DFT results

gas-phase dissociation n-C3F7OCH3⁻ (in loosely held pieces) → n-C3F7 + OCH3⁻, parent molecule: heptafluoropropyl methyl ether | ωB97M-V//ωB97X-D3(BJ) (remark: not checked against measurements) | 0 K dissociation energy 3.52 eV